First-principles data

Within r2SCAN+D3(BJ), a 2D sheet of TaHfS2Se2 in Cm, #8 (1-layer-thick film) is found to have a cleavage energy of 0.40 J/m².
A sheet of Mg2VI6 in C2/m (2 layers) was studied in MACE-MPA-0+D3(BJ) (machine-learned potential), where its cleavage energy equals 0.20 J/m².
Within rVV10, a 2D sheet of NbGeTe4 in Cmc21, #36 (2-layer-thick film) is found to have a cleavage energy of 0.47 J/m².
Within rVV10, a 2D sheet of CdCaI4 in C2/m, #12 (2-layer-thick film) is found to have a cleavage energy of 0.26 J/m².
A 2D sheet of MoWS4 in Pc, #7 (2-layer-thick film) was studied in r2SCAN+D3(BJ), where its cleavage energy equals 0.47 J/m².
Within r2SCAN+D3(BJ)-ATM, a 2D sheet of Mo2S3Te in C2/m, #12 (3-layer-thick film) is found to have a cleavage energy of 0.32 J/m².
Within PBEsol+D3(BJ), a 2D sheet of ZnSnTe2 in P63mc, #186 (1-layer-thick film) is found to have a cleavage energy of 0.62 J/m².
Within rVV10, a 2D sheet of Sn3Nb2S6Se4 in Cm, #8 (1-layer-thick film) is found to have a cleavage energy of 0.37 J/m².
A sheet of Mg2MnCl6 in C2/m (2 layers) was studied in rVV10, where its cleavage energy equals 0.25 J/m².
A 2D sheet of TiS2I2 in P-1, #2 (1-layer-thick film) was studied in rVV10, where its cleavage energy equals 0.30 J/m².
Within LDA, a 2D sheet of BiCu in Pmma, #51 (2-layer-thick film) is found to have a cleavage energy of 0.31 J/m².
Within r2SCAN+rVV10, a 2D sheet of Sn2Te2Se in R-3m, #166 (2-layer-thick film) is found to have a cleavage energy of 0.35 J/m².
Within r2SCAN+D3(BJ), a 2D sheet of HfLi2Br6 in P-31m, #162 (2-layer-thick film) is found to have a cleavage energy of 0.21 J/m².
A sheet of ZrSnS4 in C2/c (1 layer) was studied in r2SCAN+D3(BJ), where its cleavage energy equals 0.30 J/m².
A sheet of MgBrAt in C2/m (1 layer) was studied in rVV10, where its cleavage energy equals 0.26 J/m².
Within rVV10, a sheet of Nb2Mo3Se10 in Cm (1 layer) is found to have a cleavage energy of 0.49 J/m².
A sheet of Cu2SnCl6 in R-3 (2 layers) was studied in rVV10, where its cleavage energy equals 0.31 J/m².
A 2D sheet of Bi2MgTe4 in R-3m, #166 (1-layer-thick film) was studied in r2SCAN+rVV10, where its cleavage energy equals 0.30 J/m².
Within rVV10, a 2D sheet of GaIn5TeSe5 in Cm, #8 (2-layer-thick film) is found to have a cleavage energy of 0.34 J/m².
Within r2SCAN+D3(BJ), a sheet of ZrSn2Se6 in R-3 (3 layers) is found to have a cleavage energy of 0.32 J/m².
A 2D sheet of BiSF in P3m1, #156 (2-layer-thick film) was studied in PET-MAD-S 1.6+D3(BJ) (machine-learned potential), where its cleavage energy equals 0.47 J/m².
Within HSE06+D3, a sheet of Sn2SSe3 in Cm (1 layer) is found to have a cleavage energy of 0.22 J/m².
Within r2SCAN+rVV10, a 2D sheet of CrPS3Te in C2/m, #12 (1-layer-thick film) is found to have a cleavage energy of 0.26 J/m².
A 2D sheet of GaYI4 in C2/m, #12 (1-layer-thick film) was studied in r2SCAN+rVV10, where its cleavage energy equals 0.17 J/m².